r2SCAN+SOC gives the (101) surface of Hf5SnSb2 (I4/mcm) (12.5 Å film) a work function of 3.9 eV.
HISS gives the (001) surface of Rh4InSn6 (I-42m) (9.7 Å film) a work function of 4.8 eV.
DFT-r2SCAN gives a (1 0 1) slab of tetragonal Nb₅Te₄ (I4/m) (10.3 Å film) a work function of 4.2 eV.
DFT-HSE06 gives a (112̄0)-oriented slab of PdAgSn₂ (about 10 Å thick, with Ga for the outermost Sn) a work function of 4.1 eV.
optPBE-vdW predicts that a (101̄0) slab of hexagonal Zr₃Ti₃Ge₂Si (P6̄2m) (18.2 Å film) has a work function of 3.8 eV.
DFT (LDA) predicts that a (010)-oriented slab of Hf₂TiIrO₈ (about 10 Å thick ({110} on the underlying tetragonal axes), with Se for the outermost O) has a work function of 5.5 eV.
DFT-r2SCAN gives a (112̄0) slab of rhombohedral RhCo₅Ni (R3m) (5.0 Å film) a work function of 4.4 eV.
DFT-r2SCAN gives the (010) surface of Ni3Cu7 (C2/m) (7.1 Å film) a work function of 4.7 eV.
DFT (LDA) predicts that a (101̄0) slab of hexagonal MgScGa (P6̄2m) (18.1 Å film) has a work function of 3.6 eV.
DFT-PBEsol predicts that a (1 1 0) slab of tetragonal Ti₄IrCu (P4/mmm) (6.4 Å film) has a work function of 4.1 eV.
DFT-HSE06 predicts that a (0001) slab of hexagonal Au₂Sb (P6₃/mmc) (17.1 Å film) has a work function of 4.5 eV.
DFT-r2SCAN predicts that a (1 0 0) slab of monoclinic Ag₄Al₇ (C2/m) (9.1 Å film) has a work function of 3.9 eV.
DFT-PBEsol gives a (101̄0)-oriented slab of VNi₃ (about 8 Å thick, with Co for the outermost Ni) (remark: doubtful) a work function of 4.8 eV.
HSEsol predicts that a (1 1 0) slab of tetragonal Y₃ScAl₄ (P4/mmm) (9.9 Å film) has a work function of 3.3 eV.
DFT-HSE06 predicts that the (101) surface of Pt2Ni3Al5 (P4/mmm) (8.7 Å film) has a work function of 4.2 eV.
r2SCAN+SOC predicts that a (1 1 0) slab of tetragonal MoIr (P4/mmm) (5.8 Å film) has a work function of 4.7 eV.
DFT (LDA) gives a (1 0 0) slab of tetragonal Mg₂Zn₂Al (P4/mbm) (13.2 Å film) a work function of 4.0 eV.
DFT-PBEsol predicts that a (1 1 0) slab of L10 PtHg (8.4 Å film) (remark: doubtful) has a work function of 4.8 eV.
DFT-r2SCAN gives a (101̄0) slab of rhombohedral Nb₃V₃Pt₂ (R32) (6.1 Å film) a work function of 4.0 eV.
DFT (LDA) gives a (1 1 0) slab of tetragonal Ti₂CrCo (P4/mmm) (8.4 Å film) a work function of 4.3 eV.
GAM gives a (1 0 0) slab of tetragonal Y₂Sb (P4/nmm) (11.0 Å film) a work function of 3.2 eV.
HISS gives P substituting for S (next to 1 Hf and 2 V) in a sheet of Hf2VS4Te2 (1 in 12) (remark: doubtful: this k-mesh is coarse for a metal) a work function of 6.4 eV.
r2SCAN+rVV10 predicts that a (0001) slab of rhombohedral Ni₃AuSb₈ (R3̄) (7.3 Å film) has a work function of 4.7 eV.
DFT-PBEsol predicts that a (1 1 0) slab of monoclinic PtSbAs (P2₁/c) (8.8 Å film) has a work function of 4.6 eV.